Simulation summary

RbAuH2 (space group I4/mcm); HSE06; calculated band gap: 2.2 eV
TaWO6 (space group #225); HSE06; calculated band gap: 0.0 eV